Calculated properties

Crystal & System & Method & Remark & Electric quadrupole coupling constant C_Q of the O-17 nucleus [MHz] & η_Q \\
\hline
InGaZnO₄ quenched into the amorphous state at 3 K ps⁻¹ & O atom (bonded to 2 Ga and 2 Zn at 1.90 to 2.18 Å), defect-free, quenched sample 3 & r²SCAN & such values missed their lab check; a learned potential made the glass & 3.99 & 0.30 \\